Simulation summary

SiH4 on GaAs(100)(2×2) terminated by As dimers carrying one H per dimer, coverage 0.78 per nm², intact
functional: r2SCAN+rVV10
remark: not checked against measurements
adsorption energy, negative when adsorption is favourable: -0.25 eV

Cl substituting for one Al atom at a depth of 2.7 Å in Al-terminated γ-TiAl(110), indices of the four-atom cell, Cl relaxes off the site
functional: rev-vdW-DF2
remark: this method missed its lab check on pure metals
Cl_Al defect formation energy with chemical potentials fixed by gas-phase HCl minus ½ H2 for Cl and the elemental solid for Al: 2.11 eV
energy of segregation from the corresponding site 5.5 Å deep to this site (negative if favorable): -0.06 eV

subsurface O interstitial in NiSi(111) (Ni/Si termination), axes b < a < c, the most weakly bound atom of an adsorbed layer of 5.2 O atoms/nm² (4 per cell), with the others left on the surface, most stable site 2.15 to 4.3 Å deep
functional: rev-vdW-DF2
remark: the layer reconstructs the surface, and other reconstructions may be lower
maximum host-atom displacement induced by all O atoms in the cell: 1.07 angstrom
lattice distortion energy of the host per cell, induced by all O atoms together: 2.48 eV

β-Si3N4 (space group P63/m), Ti on Si's site, charge -2, spin 1, about Cs symmetry, nucleus: Si with 4 N at 1.64 to 1.77 Å, 2.97 Å from the atom with the most spin, mean of 2 alike
functional: DD-PBE0 on HSE06 geometries
N↑ − N↓ in the atom's Voronoi cell: 0.046 electrons

InP (F-43m) with Be replacing 3.12% of the In atoms (6.1×10²⁰ cm⁻³), periodic array of neutral dopants, at the undoped r2SCAN+rVV10 lattice, no spin-orbit coupling
functional: LAK on r2SCAN geometries
remark: not checked against measurements
theoretical forbidden energy gap of the dopant-free host: 1.599 eV

gas-phase dissociative electron attachment e⁻ + Sn(iPr)(NMe2)2 → Sn(iPr)(NMe2)⁻ + NMe2
functional: r2SCAN-D4//ωB97X-D3(BJ)
remark: not checked against measurements
0 K thermochemical limit for the reaction: 0.43 eV

gaseous SbF4, name: antimony tetrafluoride
functional: ωB97M-V//ωB97X-D3(BJ)
contribution of fluorine 2p atomic orbitals to the molecular orbital that loses an electron on vertical ionization: 44 %
contribution of antimony 5s atomic orbitals to the molecular orbital that loses an electron on vertical ionization: 35 %
contribution of antimony 5p atomic orbitals to the molecular orbital that loses an electron on vertical ionization: 17 %
rms radius of the hole orbital for vertical ionization: 1.7 angstrom

lone antimony adatom on monolayer MoS2
functional: HSE06+D3(BJ)//r2SCAN+rVV10
remark: not checked against measurements
energy change on adsorbing an isolated atom on the surface (negative if bound): -0.486 eV